DFT results

Ba2CaSb2 (space group P-3m1) | r2SCAN | directionally averaged hole effective mass (harmonic mean) 0.338 m_0
Mg2Cd2ZnSe5 (space group Imm2) | PBEsol | wavenumber of the lowest-lying optical phonon at the Brillouin zone centre (negative if imaginary) 34.41 cm-1